{"formula": "GaHf₂N", "sg": "R-3m", "case": "hafnium-site lead (Pb_Hf), substituted fraction x = 1/14", "xc": "HSE06", "remark": "doubtful: it includes the strain energy of another functional's geometry", "energy of substitution [eV]": 3.32}
{"formula": "Ag₂Au", "sg": "Fddd", "case": "gold-site copper (Cu_Au), substituted fraction x = 1/8", "xc": "HSE06", "energy of substitution [eV]": 0.34}
{"formula": "perovskite strontium hafnium sulfide", "sg": "Pnma", "case": "strontium-site lead (Pb_Sr), substituted fraction x = 1/8", "xc": "r²SCAN", "energy of substitution [eV]": 3.87}
{"formula": "HgMg₃S₄", "sg": "Cmmm", "case": "sulfur-site arsenic (As_S) (next to 2 Hg and 4 Mg), substituted fraction x = 1/16", "xc": "LDA", "remark": "doubtful: it includes the strain energy of another functional's geometry", "energy of substitution [eV]": 2.36}
{"formula": "Cs2PdSeTe", "sg": "Cm", "case": "Br substituting for Te, 1 in 7", "xc": "HSE06", "energy of substitution [eV]": -0.13}
{"formula": "Ir₃Nb", "sg": "Pm-3m", "case": "iridium-site molybdenum (Mo_Ir), substituted fraction x = 1/24", "xc": "HSE06", "energy of substitution [eV]": 1.35}
{"formula": "Ge₆Ta₃V₇", "sg": "P-62m", "case": "germanium-site indium (In_Ge) (next to 2 Ge, 2 Ta and 7 V), substituted fraction x = 1/12", "xc": "vdW-DF2", "remark": "doubtful: it includes the strain energy of another functional's geometry", "energy of substitution [eV]": 1.66}
{"formula": "A15 PtTa₃", "case": "platinum-site palladium (Pd_Pt), substituted fraction x = 1/8", "xc": "HSE06", "energy of substitution [eV]": 1.18}
{"formula": "AuCu2AlS4", "sg": "I-42m", "case": "Zn substituting for Al, 1 in 4", "xc": "GGA-PBEsol", "energy of substitution [eV]": 1.46}
{"formula": "C₅MoTa₂Zr₂", "sg": "C2/m", "case": "carbon-site phosphorus (P_C) (next to 6 Ta), substituted fraction x = 1/15", "xc": "HSE06", "energy of substitution [eV]": 1.43}
{"formula": "Rh₆Sc₅Zr", "sg": "C2/m", "case": "rhodium-site silver (Ag_Rh) (next to 6 Sc and 2 Zr), substituted fraction x = 1/18", "xc": "r²SCAN+SOC", "remark": "doubtful: it includes the strain energy of another functional's geometry", "energy of substitution [eV]": 1.93}
{"formula": "CdHgZnS3", "sg": "P21", "case": "Sn substituting for Hg, 1 in 6", "xc": "HSE06", "remark": "doubtful: it includes the strain energy of another functional's geometry", "energy of substitution [eV]": 0.63}
{"formula": "SnY₂Zn", "sg": "P-1", "case": "tin-site indium (In_Sn), substituted fraction x = 1/8", "xc": "LDA", "remark": "doubtful: it includes the strain energy of another functional's geometry", "energy of substitution [eV]": 0.77}
{"formula": "Al₄CoNi₃", "sg": "C2/m", "case": "cobalt-site copper (Cu_Co), substituted fraction x = 1/4", "xc": "r²SCAN", "remark": "doubtful", "energy of substitution [eV]": 0.67}
{"formula": "AlBIn₂Sb₄", "sg": "Pmm2", "case": "boron-site silicon (Si_B), substituted fraction x = 1/4", "xc": "r²SCAN+D3(BJ)", "energy of substitution [eV]": -0.96}
{"formula": "AlIn₂N₅Sc₂", "sg": "R-3m", "case": "scandium-site hafnium (Hf_Sc), substituted fraction x = 1/8", "xc": "SCAN+rVV10", "remark": "doubtful: it includes the strain energy of another functional's geometry", "energy of substitution [eV]": 0.95}
{"formula": "AsGaIn₃Sb₃", "sg": "R3m", "case": "indium-site cadmium (Cd_In) (next to 3 As and 1 Sb), substituted fraction x = 1/12", "xc": "GGA-PBEsol", "energy of substitution [eV]": 0.35}
{"formula": "GeN₄SiZn₂", "sg": "I-4", "case": "germanium-site bismuth (Bi_Ge), substituted fraction x = 1/4", "xc": "PET-OMat-S (machine-learned potential)", "energy of substitution [eV]": 4.18}
{"formula": "Mg₃Pt₃Zn₂", "sg": "P6₃/mcm", "case": "zinc-site mercury (Hg_Zn), substituted fraction x = 1/8", "xc": "HSE06", "energy of substitution [eV]": 0.87}
{"formula": "Sc3In2GaN6", "sg": "P-3m1", "case": "P substituting for N (next to 3 Ga and 3 In), 1 in 18", "xc": "BEEF-vdW", "remark": "doubtful: it includes the strain energy of another functional's geometry", "energy of substitution [eV]": 0.49}
{"formula": "BaTiO₃ (barium titanate)", "sg": "C222₁", "case": "titanium-site nickel (Ni_Ti) (site 1 of 2), substituted fraction x = 1/6", "xc": "MS0", "remark": "doubtful: it includes the strain energy of another functional's geometry", "energy of substitution [eV]": 7.86}
{"formula": "chalcopyrite zinc germanium phosphide", "sg": "I-42d", "case": "germanium-site iridium (Ir_Ge), substituted fraction x = 1/8", "xc": "GGA-PBEsol", "remark": "doubtful", "energy of substitution [eV]": 0.80}
{"formula": "HfRh₆Sb", "sg": "P4/mmm", "case": "rhodium-site copper (Cu_Rh) (site 2 of 2), substituted fraction x = 1/24", "xc": "r²SCAN", "energy of substitution [eV]": 0.60}
{"formula": "Ag₄Zn₅", "sg": "I4/mmm", "case": "zinc-site gold (Au_Zn) (next to 4 Ag and 8 Zn), substituted fraction x = 1/15", "xc": "HSE06", "energy of substitution [eV]": -0.26}
{"formula": "MgSc₂Zn", "sg": "P4mm", "case": "zinc-site gallium (Ga_Zn), substituted fraction x = 1/8", "xc": "r²SCAN+rVV10", "energy of substitution [eV]": -0.50}
{"formula": "C₆Cr₂₃", "sg": "Fm-3m", "case": "chromium-site rhenium (Re_Cr) (12-fold site), substituted fraction x = 1/23", "xc": "WC", "remark": "doubtful: it includes the strain energy of another functional's geometry", "energy of substitution [eV]": 0.57}
{"formula": "MoP (molybdenum phosphide)", "sg": "P3m1", "case": "phosphorus-site fluorine (F_P), substituted fraction x = 1/18", "xc": "r²SCAN+D3(BJ)-ATM", "energy of substitution [eV]": 1.09}
{"formula": "B₂S₄Sr", "sg": "Cc", "case": "sulfur-site nitrogen (N_S) (site 2 of 4), substituted fraction x = 1/24", "xc": "PET-OMat-S (machine-learned potential)", "energy of substitution [eV]": 0.79}
{"formula": "NiSi2", "sg": "Fm-3m", "case": "Cr substituting for Ni, 1 in 16", "xc": "LDA", "remark": "doubtful: it includes the strain energy of another functional's geometry", "energy of substitution [eV]": 0.38}
{"formula": "Cu₂ZnSnS₄ (CZTS)", "sg": "Pmn2₁", "case": "sulfur-site bromine (Br_S) (site 1 of 3), substituted fraction x = 1/16", "xc": "HSE06", "remark": "doubtful: it includes the strain energy of another functional's geometry", "energy of substitution [eV]": 0.89}
{"formula": "TaWS4", "sg": "R3m", "case": "P substituting for S (site 4 of 4), 1 in 16", "xc": "PET-MAD-S 1.6 (machine-learned potential)", "remark": "doubtful: it includes the strain energy of another functional's geometry", "energy of substitution [eV]": 2.03}
{"formula": "MoNiRu₂", "sg": "P4/mmm", "case": "ruthenium-site gold (Au_Ru), substituted fraction x = 1/16", "xc": "r²SCAN", "energy of substitution [eV]": 0.83}